Computed values

With r2SCAN-D4//ωB97X-D3(BJ), we obtain for the gas-phase dissociative ionization e⁻ + mmp → Me2CO + CH2OMe⁺ + 2 e⁻ (parent molecule: 1-methoxy-2-methyl-2-propoxyl radical) (remark: not checked against measurements) a thermochemical reaction threshold ΔE(0 K) of 7.20 eV. Calculations on cyclo-CH2CH2CH2CHCHCH adsorbed on Co(0001) with r2SCAN+rVV10//rev-vdW-DF2 (remark: the same calculation in rev-vdW-DF2 missed its lab check) yield a formation energy with CH4(g) and H2(g) as reference states of 5.11 eV. Calculations on a N dopant on an O site adjacent to a W dopant on an In site in IGZO (P2/m) (Ga and Zn ordered in rows, charge +2, Cs symmetry, atom: the defect's N, with 1 W, 1 Ga and 2 In as neighbours) with r2SCAN yield a single-atom spring constant k_max along the stiffest direction with all other atoms clamped of 39.0 eV/Å², an on-site force constant along the intermediate principal axis (all other atoms fixed) of 8.70 eV/Å² and a smallest eigenvalue of the on-site force-constant matrix with all other atoms held fixed of 7.34 eV/Å². With PBEsol + Landauer transport, we obtain for the bcc Mo(110) / 4 atomic planes of hcp Ti(0001) / fcc Cu(111) junction (bottom layer first, near-coincidence cell with 10, 9 and 12 surface unit cells, strain no more than 1.9%, twist angles between neighbouring crystals' close-packed directions θ1 = 0°, θ2 = 29°) (remark: the same calculation in r2SCAN missed its lab check on sharp joins of pure metals; an idealized interface) a Sharvin-corrected specific resistance of 4.38 fΩ m², a mean electron reflectivity seen from the lower Mo of 84.4 %, a mean reflection coefficient for electrons arriving from the top Cu layer of 82.8 % and an areal Landauer conductance of 0.1911 ×10¹⁵ S/m². With r2SCAN+rVV10//rev-vdW-DF2, we obtain for the reaction acac* + H2O2* → Hacac* + OOH* on Rh(111) (Hacac: acetylacetone (enol), acac: acetylacetonate) (remark: the same calculation in rev-vdW-DF2 missed its lab check; the path may rise further; only an estimate, as no saddle converged; the slab's lower magnetic state isn't used) an ETS − EIS, with the reactants adsorbed separately as the initial state of 0.00 eV. With PBEsol ΔSCF on r2SCAN geometries, we obtain for a Sc dopant on a Si site in β-silicon nitride (charge -1, atom: N with 2 Si at 1.66 to 1.67 Å and 1 Sc at 1.99 Å, 2.0 Å from the defect) (remark: such values missed their lab check) a nitrogen 1s core-electron binding energy minus its value at the same site in the defect-free lattice of -1.80 eV and a N 1s XPS chemical shift vs. the mean of all nitrogen sites in the defect-free crystal of -1.71 eV. Calculations on a surface Si atom (bonded to 3 Si, and to C of the adsorbate; 0.4 Å below the adsorbate-free surface's top heavy atom; one of 2 alike) beside intact adsorbed CH2 on bare (100)-oriented silicon surface with asymmetric dimers in a primitive (2×2) pattern (surface coverage 0.85 nm⁻²) with r2SCAN ΔSCF on r2SCAN+rVV10 geometries yield a binding energy Eb of the silicon 2p3/2 level with respect to the vacuum level of the surface without adsorbates (calibrated to one measured line) of 104.08 eV, a Si 2p3/2 core-level shift with respect to the substrate line of -0.17 eV, an initial-state contribution to the substrate-referenced silicon 2p3/2 binding-energy shift of -0.19 eV and a final-state component of the Si 2p3/2 CLS (referenced to the substrate line) of 0.02 eV. With HSE06 (relaxed in HSE06), we obtain for N occupying the oxygen site in amorphous 1:3:2 In-Ga-Zn oxide (at an O position whose bonds measured 1.82 and 1.88 Å to Ga and 1.94 Å to Zn before the defect was introduced) (remark: a learned potential made the glass; not checked against measurements, and a related check on crystals missed; one site in one model) a (+1/0) donor level below the conduction band of 1.32 eV, a (0/−1) acceptor level below the conduction band of 1.10 eV, a (+1/−1) transition level above the valence band of 1.62 eV, a (+1/0) donor level above the valence band of 1.51 eV and a (0/−1) acceptor level above the valence band of 1.74 eV. With HSE06 on r2SCAN geometries, we obtain for an O atom (bonded to 2 In and 2 Ga; 2.88 Å from the defect) at an O vacancy holding one H (charge +1; as H on metal; the missing O was bonded to 1 In, 1 Ga and 2 Zn; nearest metals Zn at 2.0 Å, Zn at 2.0 Å, Ga at 2.2 Å, In at 2.9 Å and Zn at 3.1 Å) in amorphous 2:1:2 indium-gallium-zinc oxide (remark: such values missed their lab check; a learned potential made the glass; includes a lasting rearrangement of the glass) a ¹⁷O quadrupolar coupling constant C_Q of -2.83 MHz. Calculations on V_O defect in amorphous In-Ga-Zn oxide, In/Ga/Zn = 4/2/3 (number of atoms: 168, sample index: 5) with HSE06 (relaxed in HSE06) + transition-state theory with r2SCAN prefactors (remark: a learned potential made the glass; not checked against measurements) yield a log10 of the defect diffusion coefficient in cm²/s at 100 °C, with the Fermi level at the CBM and trapping at charge 0 of -21.9, a log10 of the defect diffusion coefficient in cm²/s at 200 °C, with the Fermi level at the CBM and trapping at charge 0 of -17.5, a log10 of the defect diffusion coefficient in cm²/s at 300 °C, with the Fermi level at the CBM and trapping at charge 0 of -14.6 and a log10 of the defect diffusion coefficient in cm²/s at 400 °C, with the Fermi level at the CBM and trapping at charge 0 of -12.6. Calculations on the reaction SiH3Cl* → SiH2Cl* + H* on Si-terminated CoSi2(111) precovered with 5.4 SiCl per nm² (1.12 nm² of surface per periodic cell) with optB88-vdW//rev-vdW-DF2 (remark: not checked against measurements) yield a ΔE_rxn (species adsorbed separately) of -0.39 eV. Calculations on an O atom (bonded to 1 In, 1 Ga and 1 Zn; 2.94 Å from the defect) at interstitial H (charge -1; as H on metal; nearest metals Zn at 1.7 Å, In at 1.9 Å, Zn at 2.7 Å, Ga at 2.9 Å and Zn at 3.4 Å) in amorphous 1:1:2 indium-gallium-zinc oxide with LAK on r2SCAN geometries (remark: such values missed their lab check; a learned potential made the glass; usually not the lowest form at this charge; includes a lasting rearrangement of the glass; the sign means little, as η is near 1) yield a ¹⁷O quadrupolar coupling constant C_Q of -3.29 MHz. With HISS, we obtain for interstitial H near the interface of amorphous SiO2 on amorphous InGaZnO4 (model 2) (0.2 Å into the amorphous InGaZnO4 from interface 1, bonded to 1 O at charge +1, bonded to 1 In + 1 Zn at charge -1) (remark: one site in one model; one charge is only metastable; the glass itself may hold the carrier; includes a wider rearrangement of the stack; the same calculation in HSE06 missed its lab check) a trap energy ET − EV for the +1/-1 transition, with respect to the a-InGaZnO4 valence band of 3.87 eV. Calculations on the reaction Hf* + 4 CH3OH(g) → Hf vacancy holding 4 H + Hf(OCH3)4(g) at a top Hf atom (originally bonded to 6 O) on bare (-111) surface of monoclinic HfO2 (simulation cell with a 1.31 nm² cross-section parallel to the surface) with HSE06-D3(BJ)//r2SCAN+rVV10 (remark: r2SCAN+rVV10 missed its lab check on which materials etch) yield an overall reaction energy, normalized per atom removed of -0.40 eV. Calculations on MoO((CH3)3CN)* → MoO* + (CH3)3CN* on the Mo(321) surface with r2SCAN+rVV10//rev-vdW-DF2 (remark: the same calculation in rev-vdW-DF2 missed its lab check) yield an ETS − EIS, with the adsorbed reactant as initial state of 0.85 eV. With HISS, we obtain for a +2 charged peroxide defect (self-trapped holes) in amorphous indium gallium zinc oxide (In:Ga:Zn = 10:1:1) (on atoms within a few Å of an O site at the top of the valence band, originally bonded to Ga at 1.89 Å, In at 2.10 Å, In at 2.25 Å, In at 2.38 Å, Fermi level at the conduction band minimum, against the perfect film) (remark: a learned potential made the glass; not checked against measurements, and a related check on crystals missed; one site in one model; includes a lasting rearrangement of the glass) an E_form, charge state +2 of 3.41 eV. With LAK on r2SCAN geometries, we obtain for an O atom (bonded to 2 In and 2 Ga; 3.97 Å from the defect) at interstitial H (charge -1; as H on metal; nearest metals Ga at 1.7 Å, In at 2.3 Å, Ga at 2.5 Å, In at 2.8 Å and In at 3.1 Å) in In-Ga-O in the amorphous phase (In:Ga at. ratio 1:5) (remark: such values missed their lab check; a learned potential made the glass; usually not the lowest form at this charge) a ¹⁷O quadrupolar coupling constant C_Q of -2.83 MHz. Calculations on the elementary step HI* + O* → OH* + I* on NiSi(111) with mixed Ni/Si termination with harmonic transition-state theory on RPBE//rev-vdW-DF2 yield a log10 of the site-normalized forward rate constant in s⁻¹ at unit coverages, 200 °C of 10.4, a log10 of the site-normalized forward rate constant in s⁻¹ at unit coverages, 300 °C of 10.6, a log10 of the site-normalized forward rate constant in s⁻¹ at unit coverages, 400 °C of 10.8 and a log10 of the site-normalized backward rate constant in s⁻¹ at unit coverages, 300 °C of -2.0. Calculations on the gas-phase oxidative addition Ru(tmm)(CO)2 + CH3OH → RuH(CH3O)(tmm)(CO)2 (tmm: trimethylenemethane) with ωB97M-V//ωB97X-D3(BJ) (remark: this method missed its lab check on activation energies) yield a ΔH‡ (298 K, singlet path, vs. separated reactants) of 94.0 kJ mol⁻¹. With PBE0-D3(BJ)/SMD//B3LYP-D4 with 12 explicit outer waters, we obtain for the aqueous equilibrium [Ti(OH)4(H2O)2] + C4H7NO4 ⇌ [Ti(C4H5NO4)(OH)2(H2O)] + 3 H2O (ligand, in any protonation state: iminodiacetate) (remark: not checked against measurements, and ωB97M-V/SMD's mean absolute error on binding constants is 1.8 log units) a log K value for the reaction at 25 °C of 15.0. Calculations on an isolated pair of neutral Co and Au atoms (lowest electronic state found, relative to the separate atoms) with scalar-relativistic PBE0 (remark: not checked against measurements) yield a two-body interaction energy at 0.35 Å separation of 7585.6 eV, a two-body interaction energy at 0.4 Å separation of 5143.2 eV, a two-body interaction energy at 0.45 Å separation of 3613.9 eV, a two-body interaction energy at 0.5 Å separation of 2605.8 eV, a two-body interaction energy at 0.6 Å separation of 1392.0 eV and a two-body interaction energy at 0.7 Å separation of 760.5 eV. Calculations on a Sb dopant on an Al site in aluminum nitride with DD-RSH-CAM yield a (+2/0) transition level above the valence band of 3.89 eV and a (+2/0) transition level below the conduction band of 2.50 eV. With B2GP-PLYP-D3(BJ)//ωB97X-D3(BJ), we obtain for the gas-phase ion-pair formation e⁻ + P(OH)3 → P(OH)2⁺ + OH⁻ + e⁻ (remark: not checked against measurements) a thermochemical reaction threshold ΔE(0 K) of 9.80 eV. With r2SCAN+rVV10, we obtain for the reaction HfCp(NMe2)3 → C11H22HfN3* + H* (by C-H scission; HfCp(NMe2)3 = (cyclopentadienyl)tris(dimethylamido)hafnium) at a full inhibitor layer of benzenethiol (bound by PhSH → C6H5S* + ½ H2; 5.4 per nm²), less one molecule per cell, on bare copper(111) (cell footprint 1.48 nm²) (remark: a surface atom is drawn up, over an unknown barrier; an unconfirmed saddle) a Bader charge of the reacting Cu atom at the transition state of 0.36 e, a Bader charge of the reacting C atom at the transition state of 0.65 e and a Bader charge of the reacting H atom at the transition state of -0.30 e. With r2SCAN+rVV10, we obtain for wurtzite GaN co-doped with Zn (12.5% of cation sites) and Ti (12.5% of cation sites) (stress-free, Ga36Zn6Ti6N48 SQS supercell, one configuration) (remark: not checked against measurements) an a of 3.204 Å and a c lattice parameter of 5.175 Å. With LDA, we obtain for perovskite SrTiO3 with 1 Sr replaced by Na and 1 O by F in a supercell of 8 formula units (most stable configuration found, fully relaxed cell, monoclinic Cm, pseudocubic a ≤ b ≤ c, monodomain, constant strain, T = 0 K) (remark: the same calculation in r2SCAN+rVV10 missed its lab check; seems to include a switch that may be irreversible; the cell is polar, so this may be a frozen ferroelectric's response; omits the quantum motion that keeps real SrTiO3 non-polar) a large-signal εr (E ∥ a, ±1 MV/cm) of 168, an induced polarization P_ind (1 MV/cm, E ∥ a, stiffer sense) of 12.80 μC/cm2, a capacitive energy density at an a-axis electric field of 1 MV/cm with the stiffer polarity of 4.49 J/cm³, a P_ind at 1 MV/cm along the more polarizable of +a and −a of 16.69 μC/cm2 and a stored energy density ∫E dP from 0 to 1 MV/cm along a, in the softer sense of 4.86 J/cm³. Calculations on an O atom (bonded to 1 In and 2 Ga; 3.08 Å from the defect) at an O vacancy (charge 0; the missing O was bonded to 2 In and 1 Ga; nearest metals In at 1.6 Å, In at 1.8 Å, Ga at 2.2 Å, Ga at 3.6 Å and Ga at 3.7 Å) in amorphous In-Ga oxide (In:Ga = 1:1) with HSE06 on r2SCAN geometries (remark: such values missed their lab check; a learned potential made the glass) yield a ¹⁷O quadrupolar coupling constant C_Q of 6.56 MHz. Calculations on the aqueous cleavage of the Si-N bond of SiF3-NHSiH3 (a cluster model of silicon nitride) by water (helped by acetic acid) (associative pathway, 3 additional explicit waters, etchant concentration 1 mol/L) with LC-ωPBE-D3(BJ)/SMD//B3LYP-D4 (remark: this method missed its lab check; the change with temperature is unreliable; ωB97M-V's Si-N barriers are far below those from measured etch rates) yield a log10 of the reaction rate per bond in 1/s from the Eyring equation at 80 °C with 1 M etchant of 7.4. Calculations on H2PO4⁻-promoted Si–O bond hydrolysis of the SiO2 cluster model SiF3-OSiH3 in water (associative pathway, 3 additional explicit waters, etchant concentration 1 mol/L) with ωB97M-V/SMD//B3LYP-D4 (remark: this method missed its lab check) yield a Gibbs free energy change from the separated reactants to the product complex at 25 °C of 6.3 kJ mol⁻¹. With RPBE//r2SCAN+rVV10, we obtain for initially clean NiAl(110) after adsorption of 26.0 H atoms per nm² (simulation cell with a 0.92 nm² cross-section parallel to the surface) (remark: a rebuilt layer, which a real surface needn't reach; r2SCAN+rVV10 missed its lab check on level shifts) a work function of 4.46 eV and a Φ(modified) − Φ(unmodified) of -0.16 eV. With PBE0-D3(BJ)//ωB97X-D3(BJ), we obtain for the gas-phase dissociative ionization e⁻ + WO2(OEt)2 → WO(OEt)2⁺ + O + 2 e⁻ (remark: not checked against measurements) a thermochemical reaction threshold ΔE(0 K) of 13.87 eV. With LDA, we obtain for a van der Waals stack of 4 MoSe2 layers ordered AbA, BcB, CaC, AbA from the bottom up (stacking listed bottom to top, anions in uppercase, symmetric dual-gate doping, electronic temperature 300 K, fixed atomic positions, step = top minus bottom vacuum potential, both extrapolated to the midplane between the outermost atoms) (remark: the same calculation in r2SCAN+rVV10 missed its lab check) a Δφ (3×10¹³ electrons/cm²) of -75.0 mV.